Task: estimate the PBEsol on HSE06 bands with spin–orbit coupling result for GaAl3N4 (space group I-42m).
Answer: basal-plane μ_p at room temperature 31.37 cm² V⁻¹ s⁻¹, hole mobility parallel to c at room temperature 29.55 cm² V⁻¹ s⁻¹, average hole mobility in the strained plane at room temperature 30.46 cm² V⁻¹ s⁻¹ and hole mobility perpendicular to the strained plane at room temperature 31.37 cm² V⁻¹ s⁻¹